Task: estimate the r²SCAN+rVV10 result for (001)-oriented polar orthorhombic Hf0.5Zr0.5O2 (space group Pca2_1) between short-circuited tantalum-terminated TaN(111) electrodes (monodomain ordered-alloy film 8 cation layers thick, rock-salt TaN strained into registry with it, atomically sharp interfaces, cubic fluorite taken as zero polarization, H added to the top interface at 1/2 per outermost cation, P_down state (away from the top electrode)) (remark: not checked against measurements; an electrode reconstructed in the reference capacitor; includes any change in the interface's reconstruction).
Answer: energy of H addition to the stoichiometric interface, relative to H2 at 0 K, uncorrected -0.67 eV per H added